formula; space group; system; theory; remark; average electron effective mass [m0]; experiment
BiPb2TaO6; Pmm2; -; r2SCAN meta-GGA; -; 0.57; -
NaLaZr2O6; I-42m; -; DFT (PBEsol); doubtful; 1.25; -
ScGaSb2; P3m1; -; rSCAN; -; 0.69; -
Sr2HfSnO6; Fm-3m; -; DFT (PBEsol); -; 0.34; -
β-Si3N4; -; -; DFT (PBE); -; 0.50; Si3N4 (amorphous): electron mass = 0.5 m_e (film, approximate value)
Ba3In2O3S3; Imm2; -; DFT (PBEsol); -; 0.40; -
ordered Sc0.5In0.5N; R-3m; -; r2SCAN meta-GGA; -; 0.73; -
BeHgZn2Te4; C2; -; DFT (PBE); -; 0.08; -
ordered Mg0.6Zn0.4O; R-3m; at 4 GPa; DFT-LDA; -; 0.32; -
LiHNb2O6; R3; at 1.5 GPa; WC; doubtful: the k-points may have missed a band edge, or a crossing of bands; 1.74; -
HfSiO4; C2/c; on the lattice of GeSiO4; DFT (PBEsol); -; 0.56; -
CuInGeS4; I-4; -2.4% biaxial strain in the (001) plane; DFT (PBE); -; 0.20; -
TiSiO4; Ima2; at 3 GPa; DFT (PBEsol); doubtful; 6.79; -
As3N5; Imm2; +2.4% biaxial strain in the (100) plane; DFT (PBEsol); -; 0.25; -
SnMgO2; P4mm; -; mBJ; -; 0.57; -
AlB5P6; P-62m; -; PBE+D3; doubtful; 0.32; -
Ga5AlP6; Cm; -; GLLB-SC; doubtful; 0.35; -
monoclinic Ag2CO3; -; -0.8% uniaxial strain along [010]; r2SCAN meta-GGA; -; 0.73; -
HfZrGe2O8; I-4; -; DFT (PBEsol); -; 0.76; -
layered LiNbO2; -; at 4.5 GPa; PBE+SOC; -; 1.62; -
Cd2ZnSe3; I-4m2; -3% biaxial strain in the (001) plane, other dimensions held; DFT (PBE); -; 0.07; -
InGaAl2S6; R3; -; SCAN; doubtful; 0.20; -
Ba4PbSn5O15; P4/mmm; -; WC; doubtful: the gap is so narrow that the bands may be inverted; 0.13; -
WMo3S3Se5; P3m1; -1.2% biaxial strain in the (0001) plane; GFN1-xTB (tight binding); doubtful: it relaxed to a cell whose proportions differ from the given one's by over 8%; 1.32; -
PbSe; I4/mmm; -; MS2; -; 0.13; PbSe (Fm-3m): electron mass = 0.3 m_e (average weighted mass)
Pb2ZrSnO6; R3m; -; DFT (PBEsol); -; 0.35; -
Ca2Mg4AsBi3; Cm; +2.4% uniaxial strain along [001], other dimensions held; SCAN; -; 0.05; -
SrSe; Fm-3m; +2.4% shear strain between [001] and [110]; DFT (PBEsol); doubtful; 0.36; -
ordered Ga1.5Al0.5O3; Cm; -1.5% biaxial strain in the (010) plane; TASK; -; 0.34; -
half-Heusler LiZnP; -; +1.5% uniaxial strain along [110]; WC; -; 0.32; -
BaAl2HfO6; P4/mmm; at 5 GPa; revPBE; -; 0.53; -
CaSrTi2O6; Amm2; -; DFT-LDA; -; 0.55; -